gaseous SiHMe2Cl⁺, doublet, cation of: chlorodimethylsilane; ωB97X-D3(BJ); largest C-Si-Cl angle 117 degrees; smallest C-Si-H angle 96 degrees; largest C-Si-H angle 121 degrees; Cl-Si-H angle 114 degrees